Computed values

Crystal & Space group & Case & Functional & Remark & Result \\
\hline
orthorhombic ZnBa$_{2}$O$_{3}$ & Immm & - & r²SCAN & - & lowest ω$_{opt}$(Γ) (< 0 if imaginary) -204.9 cm-1; mean high-frequency relative permittivity 4.505; static refractive index n(0) averaged over directions 2.123 \\
Mg2CdHgS2Se2 & Pmm2 & +3% biaxial strain in the (010) plane, other dimensions held & DFT-LDA & - & energy difference ΔE with respect to the unstrained lattice 16.64 meV per atom; avg. in-plane stress (+ = tension) 3.491 GPa \\
SnTaGe₂ & Pmc2₁, orthorhombic & - & HSE & - & volume 22 Å3/atom \\
orthorhombic Zn$_{3}$CdTe$_{3}$Se & Pmm2 & - & GGA-PBEsol & - & m$_{e}$* 0.07 m_e \\
cubic VRbN$_{2}$ & Fd$\bar{3}$m & - & PET-OMAD-S (machine-learned potential) & - & polycrystalline longitudinal elastic wave velocity v$_{l}$ 6.339 km s⁻¹; S-wave velocity of the polycrystalline material 3.015 km s⁻¹; Debye temperature Θ$_{D}$ from the average sound velocity 389.7 K \\
NaAg2ScCl6 & R-3 & - & M06-2X & - & calculated band gap 7.7 eV \\
orthorhombic MgCa$_{4}$Te$_{2}$S$_{3}$ & Imm2 & - & DFT-LDA & doubtful: the cell and its end members may not have kept one structure & Ca$_{4}$MgS$_{5}$–Ca$_{4}$MgTe$_{5}$ mixing energy (Immm endmembers as reference) 77.04 meV per atom \\
Sc2AgGa3 & P3m1 & - & HISS & - & volume 18 Å3/atom \\
monoclinic Ir$_{3}$Si$_{2}$ & C2/m & - & HSE & - & calculated band gap 0.0 eV \\
orthorhombic PdSr$_{2}$O$_{4}$ & Cmmm & - & vdW-DF3-opt1 & - & lowest ω$_{opt}$(Γ) (< 0 if imaginary) 92.19 cm-1 \\
InAl2B2As5 & R3m & +3.38% shear strain between [11-20] and [0001] & optB88-vdW & - & calculated band gap 0.0 eV \\
monoclinic Sn$_{3}$MgPb$_{2}$Se$_{6}$ & C2/m & - & GGA-PBEsol & - & calculated minimum direct band gap 0.266 eV \\
rhombohedral MgLiH$_{3}$ & R3c & - & HSE & - & calculated band gap 5.2 eV \\
Ba2SrV2O8 & R-3m & - & PET-OMat-S+D3(BJ) (machine-learned potential) & without LO-TO splitting & highest-frequency Γ mode without LO–TO splitting 881 cm-1 \\
tetragonal WTa$_{5}$ & P4/mmm & - & HISS & - & volume 18 Å3/atom \\
rhombohedral LaLiNBr & R3m & - & GGA-PBEsol & - & C13 26.00 GPa; C33 68.40 GPa; C44 8.14 GPa; VRH Poisson's ratio 0.360; polycrystalline longitudinal elastic wave velocity v$_{l}$ 3.753 km s⁻¹; S-wave velocity of the polycrystalline material 1.755 km s⁻¹ \\
orthorhombic La$_{2}$CP$_{3}$ & Imm2 & - & AM05 & - & average DOS within approximately ±0.2 eV of the Fermi level 0.311 states/eV per atom \\
trigonal InKO$_{2}$ & P$\bar{3}$m1 & - & DFT-LDA & - & calculated minimum direct band gap 2.458 eV \\
PoTeSe4 & P2/m & - & rVV10 & - & volume 29 Å3/atom \\
tetragonal Cu$_{2}$BeGeSe$_{4}$ & I$\bar{4}$2m & - & r²SCAN & without LO-TO splitting & highest-frequency Γ mode without LO–TO splitting 491 cm-1 \\
RbCl2F & P4/mmm & +0.5% uniaxial strain along [100] & r²SCAN & - & volume 27 Å3/atom \\
cubic CoRuV$_{6}$ & Pm$\bar{3}$ & - & HSE & - & volume 13 Å3/atom \\
ZrNbAl4 & F-43m & - & DFT-LDA & - & average DOS within approximately ±0.2 eV of the Fermi level 0.387 states/eV per atom \\
tetragonal Ru$_{2}$BaGeP & I4mm & - & PET-OMat-S (machine-learned potential) & - & formation enthalpy -0.7 eV/atom \\
rhombohedral La$_{2}$AsTe & R$\bar{3}$m & +1% biaxial strain parallel to (11$\bar{2}$0), zero out-of-plane strain & DFT-LDA & without LO-TO splitting & highest-frequency Γ mode without LO–TO splitting 178 cm-1 \\
BeZn3S4 & R3m & - & r2SCAN+D3(BJ) & - & calculated band gap 3.2 eV \\
rhombohedral Sc$_{3}$C$_{2}$ & R$\bar{3}$c & - & AM05 & - & average DOS within approximately ±0.2 eV of the Fermi level 0.715 states/eV per atom \\
rhombohedral CaBiSbTiO$_{6}$ & R3 & - & r²SCAN & - & maximum zone-centre phonon frequency ω$_{max}$ of the modelled cell 680.4 cm-1 \\
trigonal Ti₂SSeTe₂ & #156 & biaxially strained by -3.6% in the (0001) plane & r2SCAN+rVV10 & - & out-of-plane strain normal to (0001) 1.950 % \\
cubic Pb$_{3}$HgS$_{4}$ & P$\bar{4}$3m & - & MS1 & doubtful: the gap is so narrow that the bands may be inverted & m$_{e}$* 0.25 m_e \\
cubic In$_{2}$Zn$_{6}$N & Fm$\bar{3}$m & - & r²SCAN & - & calculated density 7.482 g/cc; average nearest-neighbor distance 2.357 Å; lattice parameter along the a axis 8.265 Å; first-shell ⟨d⟩ at the Zn site 2.194 Å \\
orthorhombic Zn$_{3}$Cd$_{2}$Se$_{4}$Te & Imm2 & - & vdW-DF-C09 & doubtful & direction-averaged hole mass m$_{h}$ (harmonic mean) 0.204 m_e \\